Simulation summary

With PBEsol+DMFT, we obtain for D022 VPd3 (I4/mmm) a largest screened d-shell local moment in the paramagnetic phase of 1.097 μ_B, a maximum short-time (τ = 0) d-shell moment of 2.222 μ_B and a quasiparticle mass enhancement of 1.853. Calculations on MnFe₂Ge (P4/mmm) with PBEsol+DMFT yield a largest screened d-shell local moment in the paramagnetic phase of 2.377 μ_B and a maximum short-time (τ = 0) d-shell moment of 2.870 μ_B. Calculations on MnWP₂ (P6₃/mmc) with PBEsol+DMFT yield a largest screened d-shell local moment in the paramagnetic phase of 1.360 μ_B, a maximum short-time (τ = 0) d-shell moment of 2.260 μ_B and a quasiparticle mass enhancement of 3.102. Calculations on HfVFeNi (P4mm) with PBEsol+DMFT yield a largest screened d-shell local moment in the paramagnetic phase of 0.237 μ_B, a maximum short-time (τ = 0) d-shell moment of 1.874 μ_B and a quasiparticle mass enhancement of 1.277. With PBEsol+DMFT, we obtain for Nb₂B₃ (Cmcm) a largest screened d-shell local moment in the paramagnetic phase of 0.067 μ_B, a maximum short-time (τ = 0) d-shell moment of 1.684 μ_B and a quasiparticle mass enhancement of 1.064. Calculations on Co2AlSi2 (P-3m1) with PBEsol+DMFT yield a largest screened d-shell local moment in the paramagnetic phase of 0.035 μ_B, a maximum short-time (τ = 0) d-shell moment of 1.284 μ_B and a quasiparticle mass enhancement of 1.186. Calculations on FeCoPt₆ (R3̄m) (periodic 2/2 multilayer) with PBEsol+DMFT yield a largest screened d-shell local moment in the paramagnetic phase of 2.896 μ_B and a maximum short-time (τ = 0) d-shell moment of 3.047 μ_B. With PBEsol+DMFT, we obtain for NbVTe₄ (P3̄m1) (periodic 3/3 multilayer) a largest screened d-shell local moment in the paramagnetic phase of 1.107 μ_B, a maximum short-time (τ = 0) d-shell moment of 2.182 μ_B and a quasiparticle mass enhancement of 1.710.